Calculated properties

HSE06 gives interstitial C near SiO₂ on the (0001) and (000-1) faces of 4H-SiC (0.6 Å into the amorphous SiO2 from interface 2, the C face, (000-1), of 4H-SiC against SiO2, bonded to 1 C + 2 O at charge +2, bonded to 1 C + 1 H + 1 O + 1 Si at charge -2) (remark: one site in one model) a net spin magnetic moment in charge state 0 of 0.00 μB, a C–O bond length, the shortest bond of the C atom, in charge state 0 of 1.219 Å and a partial charge of the carbon atom from intrinsic atomic orbitals, charge state 0 of 0.07 e. HSE06 gives N in place of O with additional F near the interface of amorphous SiO₂ atop amorphous InGaZnO₄ in model 2 (depth in a-InGaZnO₄ = 6.4 Å, relative to interface 1) (remark: one site in one model) a net spin magnetic moment in charge state +4 of 0.00 μB. HSE06 predicts that O-vacancy defect near the interface of an amorphous Al₂O₃ film on amorphous InGaZnO₄ (1.2 Å deep in the a-Al₂O₃ layer measured from interface 1, bonded to 2 Al and 1 Ga) (remark: one site in one model) has a net spin magnetic moment in charge state +1 of 1 μB, a shortest interatomic distance across the vacant site, Al-Ga, for charge state q = +1 of 2.98 Å and a max. Hirshfeld spin per atom (Ga, q = +1) of 0.43 μB. HSE06 predicts that intralayer Li interstitial in free-standing monolayer 2H-MoSe₂ (remark: the same atoms are lower as another defect; the spin is unsure; such sites, shapes and spins missed their lab check) has an overall spin moment when the charge is 0 of 3 μB and an overall spin moment when the charge is -1 of 2 μB. HSE06 predicts that an O vacancy with added F near the interface of HfO2 on Si(001) (0.3 Å into the amorphous HfO2 from interface 1, the upper (001) face of Si against HfO2) (remark: one site in one model) has a net spin magnetic moment in charge state +1 of 0.00 μB, a F–Si bond length, the shortest bond of the F atom, in charge state +1 of 1.665 Å and a partial charge of the fluorine atom from intrinsic atomic orbitals, charge state +1 of -0.53 e. HSE06 gives an O vacancy with added H near the interface of amorphous HfO2 on amorphous InGaZn4O7 (1.8 Å into the amorphous HfO2 from interface 1) (remark: one site in one model) a net spin magnetic moment in charge state +1 of 0.00 μB, a H–Hf bond length, the shortest bond of the H atom, in charge state +1 of 2.036 Å and a partial charge of the hydrogen atom from intrinsic atomic orbitals, charge state +1 of -0.32 e. HSE06 predicts that Hf on Mo's site beside an adatom of H in free-standing monolayer 2H-MoS2 (remark: the same atoms are lower as another defect; the spin is unsure; such sites, shapes and spins missed their lab check) has an overall spin moment when the charge is +1 of 2 μB. HSE06 predicts that interstitial H atom in the vicinity of the a-Al₂O₃/a-In₃GaZn₂O₈ interface (site in a-In₃GaZn₂O₈ at 2.1 Å from interface no. 1, bound to 1 O in the +1 state and to 1 In plus 1 Zn in the -1 state) (remark: one site in one model) has a net spin magnetic moment in charge state +1 of 0.00 μB, a H–O bond length, the shortest bond of the H atom, in charge state +1 of 0.972 Å and a partial charge of the hydrogen atom from intrinsic atomic orbitals, charge state +1 of 0.40 e. HSE06 gives H interstitial near the Si(111) interface with SiO₂ (d = 2.5 Å into Si from interface 2, 2-fold Si coordination for q = +1, 1-fold for q = -1) (remark: one site in one model) a net spin magnetic moment in charge state 0 of 1 μB, a H–Si bond length, the shortest bond of the H atom, in charge state 0 of 1.672 Å, a partial charge of the hydrogen atom from intrinsic atomic orbitals, charge state 0 of -0.09 e and a max. Hirshfeld spin per atom (Si, q = 0) of 0.30 μB. HSE06 predicts that vanadium on W's site in free-standing monolayer WSe2 (2H) under 4% biaxial tension (remark: such sites, shapes and spins missed their lab check) has an overall spin moment when the charge is +1 of 2 μB, a nearest-neighbor V–Se distance in charge state +1 of 2.55 Å, a V Bader charge, charge state +1 of 1.32 e, an overall spin moment when the charge is 0 of 1 μB, a nearest-neighbor V–Se distance in charge state 0 of 2.55 Å and a V Bader charge, charge state 0 of 1.33 e. HSE06 predicts that V_O + H near the interface of a-HfO₂ on a-SiO₂ (depth in a-HfO₂ = 0.3 Å, relative to interface 1) (remark: one site in one model) has a net spin magnetic moment in charge state 0 of 1 μB, a H–Si bond length, the shortest bond of the H atom, in charge state 0 of 1.501 Å, a partial charge of the hydrogen atom from intrinsic atomic orbitals, charge state 0 of -0.21 e and a max. Hirshfeld spin per atom (Hf, q = 0) of 0.32 μB. HSE06 predicts that titanium adatom on a free-standing trigonal-prismatic (2H) MoTe₂ monolayer (remark: the same atoms are lower as another defect; such sites, shapes and spins missed their lab check) has an overall spin moment when the charge is +2 of 2 μB, a nearest-neighbor Ti–Te distance in charge state +2 of 2.73 Å, a Ti height above the top atomic layer in charge state +2 of 1.68 Å, a Ti Bader charge, charge state +2 of 1.24 e, an overall spin moment when the charge is +1 of 3 μB and a nearest-neighbor Ti–Te distance in charge state +1 of 2.82 Å. HSE06 gives Ga-substitutional Sb in freestanding ML GaSe (remark: such sites, shapes and spins missed their lab check) an overall spin moment when the charge is +2 of 0.0 μB, a nearest-neighbor Sb–Se distance in charge state +2 of 2.55 Å, a Sb Bader charge, charge state +2 of 0.82 e, an overall spin moment when the charge is +1 of 1 μB, a nearest-neighbor Sb–Se distance in charge state +1 of 2.58 Å and a Sb Bader charge, charge state +1 of 0.65 e. HSE06 gives copper adatom on a free-standing trigonal-prismatic (2H) WS₂ monolayer (remark: such sites, shapes and spins missed their lab check) an overall spin moment when the charge is +1 of 0.0 μB, a nearest-neighbor Cu–S distance in charge state +1 of 2.27 Å, a Cu height above the top atomic layer in charge state +1 of 1.27 Å, a Cu Bader charge, charge state +1 of 0.60 e, an overall spin moment when the charge is 0 of 1 μB and a nearest-neighbor Cu–S distance in charge state 0 of 2.34 Å. HSE06 gives O-vacancy defect near the interface of an amorphous Al₂O₃ film on amorphous InGa₃Zn₂O₈ (6.5 Å deep in the a-InGa₃Zn₂O₈ layer measured from interface 2, bonded to 1 Ga, 2 In and 1 Zn) (remark: one site in one model) a net spin magnetic moment in charge state +1 of 1 μB, a shortest interatomic distance across the vacant site, Ga-Zn, for charge state q = +1 of 2.99 Å and a max. Hirshfeld spin per atom (Zn, q = +1) of 0.28 μB. r2SCAN predicts that a single K impurity in hydrogenated a-SiC with 42% H (charge state +1, averaged over cells) (remark: the glass is a bond-switching model) has a net spin moment at the start of migration of 0 μB, a nearest-neighbor distance of K in the initial state of migration of 2.43 Å and an E_strain of the glass (initial state of migration) of -0.06 eV.